Simulation summary

When ZnSc3N2 (zinc scandium nitride) in P63/mmc is calculated with r²SCAN, the cell volume per atom is 14 Å3/atom.

When intermetallic Mg9In in P-6m2 is calculated with r²SCAN, the crystal density is 2.43 g cm⁻³, the ΔE vs. competing phases is 30 meV per atom, the cohesive energy Ec is 1.79 eV/atom and the N(EF) is 0.39 per eV per atom.

We ran r²SCAN on intermetallic Sc3Ni2 in P-1 and found that its Fermi velocity (RMS average) is 1.38 10⁵ m/s, its plasma frequency along the a axis is 1.80 eV, its plasma frequency along the b axis is 1.86 eV and its ωp,c is 1.83 eV.

When intermetallic Ta4W2Mo3 in I4/mmm is calculated with r²SCAN, the incompressibility is 253 GPa.

We ran r²SCAN on UMn2Ge2 (uranium manganese germanide) in I4/mmm and found that its ΔHf is -0.4 eV/atom.

We ran r²SCAN on intermetallic MoBe12(001) in I4/mmm and found that its surface energy γ is 2.6 J m-2.

When KVOF4 in P21/c is calculated with r²SCAN, the crystal density is 3.00 g cm⁻³, the ΔE vs. competing phases is -65 meV per atom and the cohesive energy Ec is 4.74 eV/atom.

We ran r²SCAN on intermetallic Cr3Pd13 in I4/mmm and found that its maximum local magnetic moment is 3.46 μ_B, its magnetization is 0.00 T, its magnitude of the spin polarization at the Fermi level is 0.00 % and its energy of the lowest non-ferromagnetic order relative to the ferromagnetic state is -110 meV per magnetic atom.

We ran r²SCAN on Cu7AuP16 (copper gold phosphide) in P1 and found that its r2SCAN-calculated ε_inf is 14.95.

We ran r²SCAN+rVV10 on La3AuCl3 (lanthanum gold chloride) in I4132 and found that its ΔHf is -1.9 eV/atom.

When Sr8Ca15ScSb16 (strontium calcium scandium antimonide) in Cm is calculated with HSE06, the cell volume per atom is 36 Å3/atom.

When CsIrP (cesium iridium phosphide) in P4/nmm is calculated with vdW-DF3-opt2, the magnetic moment per atom is 0.0 μB per atom.

We ran r²SCAN on YRu2O6 (yttrium ruthenium oxide) in P-31m and found that its cell volume per atom is 12 Å3/atom.

We ran r²SCAN on the (110) face of In2SnTe (indium tin telluride) in I-42d and found that its surface energy γ is 0.4 J m-2.

When AgNbO3 (silver niobium oxide) in R3c is calculated with HSE06, the magnetic moment per atom is 0.0 μB per atom.

When RhPt7 in Fm-3m is calculated with r²SCAN, the elastic shear modulus is 75 GPa and the Young modulus is 206 GPa.